An H on metal at interstitial H (charge -1) in In-Ga-Zn oxide (amorphous, 2:1:2 metal atomic ratio) was studied in LAK on r2SCAN geometries (remark: such values missed their lab check, which had only other elements; a learned potential made the glass; some sites aren't minima in HSE06; some sites include a lasting rearrangement of the glass; most sites probably have a lower form), where its ²H nuclear quadrupole coupling constant C_Q (mean absolute value, 28 sites) equals 0.059 MHz, its minimum magnitude of the ²H quadrupolar coupling constant C_Q over 28 sites equals 0.037 MHz, its largest absolute ²H quadrupole coupling constant C_Q among 28 sites equals 0.087 MHz, its standard deviation (1σ) of the magnitude of the ²H quadrupolar coupling constant C_Q over 28 sites equals 0.015 MHz, its mean magnitude of the nuclear quadrupole coupling constant C_Q of ²H over the 3 sites bonded to 2 Ga equals 0.071 MHz and its mean magnitude of the nuclear quadrupole coupling constant C_Q of ²H over the 5 sites bonded to 2 In equals 0.048 MHz.